Rh(CH2CHCH2)(CO)2* → Rh(CH2CHCH2)(CO)* + CO* on Rh(111) by rev-vdW-DF2 -> breaking Rh-C bond distance at the TS 2.76 angstrom, modulus of the imaginary harmonic frequency of the transition structure on a rigid slab 134 cm-1, q_Bader(ads) at the TS -0.16 e, zero-point energy correction to the forward activation energy -0.03 eV
reaction Rh(cyclo[CCHCHCHCH])* → Rh* + cyclo[CCHCHCHCH]* on Si-terminated MnP-type RhSi(011) (axes b < a < c) by rev-vdW-DF2 (remark: the saddle has no imaginary mode on a rigid slab) -> breaking Rh-C bond distance at the TS 2.51 angstrom, q_Bader(ads) at the TS -1.49 e, zero-point energy correction to the forward activation energy -0.06 eV
Rh(CH2CHCH2)2(ads) → Rh(CH2CHCH2)(ads) + CH2CHCH2(ads) on mixed-terminated (Al/Rh) RhAl(110) by rev-vdW-DF2 -> breaking Rh-C bond distance at the TS 3.97 angstrom, modulus of the imaginary harmonic frequency of the transition structure on a rigid slab 23 cm-1, q_Bader(ads) at the TS -1.46 e, zero-point energy correction to the forward activation energy -0.01 eV